Computed values

Q: What does DFT-PBEsol give for randomly placed Si atoms on Co sites in Co (P63/mmc) (6.2 per 100 lattice sites, begun with parallel moments)?
A: The average magnitude of the atomic magnetic moments is 1.36 μ_B and the maximum absolute atomic magnetic moment is 1.58 μ_B.